Computed values

With HSE06+rVV10 on r²SCAN+rVV10 geometries, we obtain for one Ga atom on free-standing monolayer 1H-MoS2 with O in place of one S of the upper face (remark: not checked against measurements) a permeation barrier through the sheet from the upper side, relative to the adsorption site where the atom lands of 5.17 eV and an E$_{a}$ for penetration of the sheet from below, from the landing site of 4.72 eV.
With optB88-vdW//rev-vdW-DF2, we obtain for the reaction CH2C(C)CH2* → CH2C(C)CH* + H* on Al-terminated RuAl(100) (remark: not checked against measurements) a ΔE of reaction with adsorbates at infinite separation of 1.45 eV.
Calculations on the transition state of the gas-phase silylation Al(CH3CH(CH3)O)(CH3)2 + SiH4 → Al(SiH3)(CH3)2 + CH3CH(CH3)OH (singlet-state reaction) with ωB97X-D3(BJ) yield a r_Al–O (breaking bond) of 1.85 Å, a Mayer bond order for the Al-O bond being cleaved of 0.67, a r_H–Si (breaking bond) of 1.89 Å, a Mayer bond order for the H-Si bond being cleaved of 0.43, a r(Al–Si) for the bond being formed of 2.67 Å and a MBO(Al···Si) for the bond being formed of 0.43.
With r²SCAN-D4//ωB97X-D3(BJ), we obtain for gaseous IrCp(OH2) (name: aqua(cyclopentadienyl)iridium) (remark: not checked against measurements) a VDE of the anion (dissociated into weakly bound fragments) of 1.72 eV.
Calculations on the reaction [C11H19O2]* + MoO2Cl2 → Cl* + [C11H19O2]MoO2Cl at a full inhibitor layer of 2,2,6,6-tetramethyl-3,5-heptanedione (enol) (bound by Hthd + NH2* → C11H19O2* + NH3; 1.7 per nm²) on a-Si$_{3}$N$_{4}$ slab terminated by NH$_{2}$ (4.3 nm⁻²) and NH (4.3 nm⁻²) (A = 1.16 nm², P = 10 Pa) with transition-state theory on optB88-vdW//r²SCAN+rVV10 (remark: not checked against measurements; from a constrained structure, not a true saddle; its edge-sharing tetrahedra may be unusually reactive; one patch of a glass that a learned potential made; the slab has a lower form; with estimated vibrations) yield a log k (base 10, k in s⁻¹) for the surface reaction from the adsorbed state at 400 °C of -13.1.
With r²SCAN, we obtain for an O atom (bonded to 3 Zn; 3.75 Å from the defect) at an O vacancy holding one H (charge +1; as H on metal; the missing O was bonded to 1 In, 1 Ga and 2 Zn; nearest metals Ga at 1.9 Å, Zn at 2.0 Å, In at 2.5 Å, Zn at 2.6 Å and Zn at 3.3 Å) in a-In–Ga–Zn–O with cation ratio In:Ga:Zn = 1:1:4 (remark: such values missed their lab check; a learned potential made the glass) a C_Q (e²qQ/h) of ¹⁷O of -3.61 MHz and an asymmetry parameter η of the electric field gradient tensor of 0.69.
With LAK on r²SCAN geometries, we obtain for a Zn atom (bonded to 4 O and 1 H; to 4 O without the defect; 2.05 Å from the defect) at interstitial H (charge -1; as H on metal; nearest metals Ga at 1.6 Å, Zn at 2.0 Å, Ga at 2.6 Å, Ga at 2.9 Å and Ga at 3.0 Å) in a-In–Ga–Zn–O with cation ratio In:Ga:Zn = 1:3:2 (remark: such values missed their lab check; a learned potential made the glass; usually not the lowest form at this charge) an electric quadrupole interaction constant C_Q(⁶⁷Zn) of 24.6 MHz.
Calculations on Tc on Si's site in zinc-blende SiGe in F-43m (an ordered alloy, net spin 1 μB at charge 0 and 0 μB at charge -1) with HISS (remark: such values missed their lab check) yield a Franck–Condon shift d$_{FC}$ in charge state 0, from the geometry of charge state -1 of 0.06 eV, a S (q = 0, from the q = -1 geometry) of 2.2, an effective phonon frequency ħΩ for charge state 0 in the 0/-1 configuration coordinate diagram of 27 meV, a Franck–Condon shift d$_{FC}$ in charge state -1, from the geometry of charge state 0 of 0.06 eV, a S (q = -1, from the q = 0 geometry) of 2.2 and an effective phonon frequency ħΩ for charge state -1 in the 0/-1 configuration coordinate diagram of 28 meV.
Calculations on the reaction O-H* + HfCl4 → O-HfCl3* + HCl (first ligand exchange) on hydroxylated β-Ga2O3(010), with 5.8 terminal OH and 5.8 bridging OH per nm² (1.37 nm² cell) with transition-state theory on rev-vdW-DF2//r²SCAN+rVV10 (remark: r2SCAN+rVV10 missed its lab check on barriers; a higher saddle may lie on the way; the products lie above the transition state) yield a log10 k$_{ads}$→TS (k in s⁻¹) at 100 °C of -5.9, a log10 k$_{ads}$→TS (k in s⁻¹) at 200 °C of -1.8, a log10 k$_{ads}$→TS (k in s⁻¹) at 300 °C of 0.9 and a log10 k$_{ads}$→TS (k in s⁻¹) at 400 °C of 2.7.
With r²SCAN, we obtain for interstitial oxygen in amorphous indium zinc oxide (In:Zn = 1:3) (at a site where it rests at charge 0 as a peroxide ion, with O bonded to Zn at 2.07 Å, In at 2.28 Å, In at 2.41 Å, and O bonded to Zn at 2.05 Å, Zn at 2.10 Å, In at 2.22 Å) (remark: a learned potential made the glass; not checked against measurements, and a related check on crystals missed; a single hole may be bound too weakly; one site in one model; includes a lasting rearrangement of the glass) an effective U parameter (correlation energy) of 0.05 eV.
Calculations on the gas-phase dissociative electron attachment e⁻ + GeCl3(OtBu) → GeCl2(OtBu)⁻ + Cl with r²SCAN-D4//ωB97X-D3(BJ) (remark: not checked against measurements) yield a thermochemical reaction threshold ΔE(0 K) of 0.49 eV.
With RPBE + harmonic transition-state theory on rescaled r²SCAN geometries and vibrations, we obtain for hydrogen interstitial migration in Pd$_{2}$Si in No. 189 (tunnelling ignored, direction of most rapid transport, along the (001) planes, exposed to 1 bar of H$_{2}$ gas, dilute limit assumed, formation of compounds disregarded) (remark: not checked against measurements) a log₁₀ of the permeability Φ (atoms m⁻¹ s⁻¹) at 100 °C of 6.2, a log₁₀ of the permeability Φ (atoms m⁻¹ s⁻¹) at 400 °C of 11.9 and a log₁₀ of the permeability Φ (atoms m⁻¹ s⁻¹) at 800 °C of 14.6.
Calculations on dissociative electron attachment to gas-phase SiH$_{2}$(py) yielding H⁻ and SiH(py) (py: pyridine) with B2GP-PLYP-D3(BJ)//ωB97X-D3(BJ) (remark: not checked against measurements) yield a thermochemical reaction threshold ΔE(0 K) of 2.57 eV.
With HSE06 on r²SCAN geometries, we obtain for an In atom (neighbours O at 2.05, 2.07, 2.19, 2.19 and 2.35 Å; nearest metal In at 3.21 Å; 2.08 Å from the defect) at an O vacancy (charge +2; the missing O was bonded to 1 In and 2 Ga; nearest metals In at 2.1 Å, Ga at 2.6 Å, Ga at 2.7 Å, Zn at 3.2 Å and In at 3.3 Å) in a-In–Ga–Zn–O with cation ratio In:Ga:Zn = 2:1:1 (remark: such values missed their lab check, which had only other elements; a learned potential made the glass) a quadrupole coupling constant C_Q of ¹¹⁵In of -379 MHz and an asymmetry parameter η of the electric field gradient tensor of 0.88.
Calculations on a freestanding 1.74-nm-thick (111)-oriented thin film of CoSi$_{2}$ in No. 225 ([10$\bar{1}$] transport at 300 K, 17-atomic-layer slab with two Si-terminated surfaces, each cleaved 1.53 Å above the underlying Si layer, from projections onto atom-centered spheres) with r²SCAN yield a relative contribution of atomic layer 1 from the top (silicon) to the ballistic conductance of 3.3 %, a relative contribution of atomic layer 2 from the top (silicon) to the ballistic conductance of 2.4 %, a relative contribution of atomic layer 3 from the top (cobalt) to the ballistic conductance of 15.1 %, a relative contribution of atomic layer 4 from the top (silicon) to the ballistic conductance of 1.6 %, a relative contribution of atomic layer 5 from the top (silicon) to the ballistic conductance of 1.8 % and a relative contribution of atomic layer 6 from the top (cobalt) to the ballistic conductance of 14.1 %.
Calculations on Fd-3m Ge with [C_Ge] = 1.4×10²¹ cm⁻³ (3.12% of lattice sites) (periodically repeated neutral dopants, lattice constants fixed at the undoped r2SCAN values, no SOC, L-point conduction band edge) with LAK on r²SCAN geometries (remark: the same calculation in HSE06 missed its lab check; other states lie between the host-like edges) yield a calculated ΔE$_{g}$ on doping (host-like band edges) of -0.132 eV.